Formula; Symmetry; Method; Electron mass (in the ab plane) [m_e]; Electron mass (along c) [m_e]
KPbAsCl6; P312; r2SCAN+rVV10; 0.79; 1.3